Q: What does MACE-MPA-0+D3(BJ) (machine-learned potential) give for BiSbTe2O7 in C2 (remark: doubtful: the cell and its end members may not have kept one structure)?
A: The formation energy referenced to the C2/m phases of Bi2Te2O7 and Sb2Te2O7 is -4.309 meV per atom.